Computed values

Within PBEsol ΔSCF on r2SCAN+rVV10 geometries, an O atom (bonded to H and O, and to Hf of the surface; donating an H bond to F, donating an H bond to O; one of 2 alike) of intact adsorbed H2O2 on fluorinated monoclinic HfO2(001), with 7.6 bridging F per nm² (coverage 0.95 per nm²) (remark: its lab check passed, but had no case like this; one of several forms of this termination; the surface is metastable, as it has a lower form; less sure, as electrons probably drifted into a level that the hole pulls down) is found to have a core-level O 1s binding energy (from the vacuum level of the adsorbate-free surface, calibrated to one measured line) of 540.28 eV and a core-level O 1s binding-energy shift (relative to the substrate's own line) of 3.77 eV.